NaAgZnGeO$_{4}$ in #82 was studied in DFT (r2SCAN), where its ρ$_{calc}$ equals 5.18 g/cm³, its E$_{hull}$ (compound itself excluded from the hull) equals 14 meV/atom and its cohesive energy (E$_{coh}$) equals 4.10 eV per atom.